Computed values

α-cristobalite SiO2(101) at a hydroxyl coverage of 4.9 nm⁻² (one OH per silanol Si), reaction Ge-O-H* + ZnEt2 → Ge-O-ZnEt* + C2H6 (next cycle's ligand exchange; following O-H* + GeCl4 → O-GeCl3* + HCl and then O-GeCl3* + H2O → O-GeCl2(OH)* + HCl and then O-GeCl2(OH)* + H2O → O-GeCl(OH)2* + HCl and then O-GeCl(OH)2* + H2O → O-Ge(OH)3* + HCl; the grafted Ge is bonded to one O of the surface), lateral cell size 1.63 nm² by r2SCAN+rVV10 (remark: other bonds change too) → length of the newly formed Zn–O bond in the product 2.18 Å